Calculated properties

We ran r2SCAN+rVV10 on aluminum selenide (Al7Se10) [R32, No. 155] and found that its nearest-neighbour Al–Se distance is 2.33 Å. We ran r2SCAN on EuPdGa3 intermetallic [Cmcm, No. 63] and found that its nearest-neighbour Pd–Ga distance is 2.48 Å and its nearest-neighbour Eu–Ga distance is 3.13 Å.